DFT results

| Formula | Space group | System | Functional | D(E) averaged from about 0.2 eV below to about 0.2 eV above EF [states/eV per atom] |
|---|---|---|---|---|
| In5Hf2 | - | (100)-oriented film, roughly 10 Å in thickness, outermost In sites occupied by Tl | r²SCAN | 0.649 |
| AlZn2Mg2(100) | P4/mbm | 13.2 Å thick | LDA | 0.431 |